DFT results

## hexagonal MnSn (P6/mmm, No. 191)
HISS results
remark: doubtful
volume per atom: 23.2 Å3/atom

## tetragonal LaIrGa5 (P4/mmm, No. 123)
DFT (LDA) results
volume per atom: 18.6 Å3/atom

## monoclinic Sr2Sc2O5 (C2/m, No. 12)
AM05 results
volume per atom: 14.8 Å3/atom

## trigonal BaLaIr (P3m1, No. 156)
SOGGA results
volume per atom: 35.9 Å3/atom

## TaV3N4 (Cmm2)
DFT-r2SCAN results
volume per atom: 9.1 Å3/atom

## Ti2AlSb3 (P-4m2)
optB88-vdW results
volume per atom: 20.7 Å3/atom

## LaIn2 (Fd-3m)
OFR2 results
volume per atom: 26.5 Å3/atom

## triclinic GaBr2Cl (P1, No. 1)
r²SCAN+D3(BJ) results
volume per atom: 26.3 Å3/atom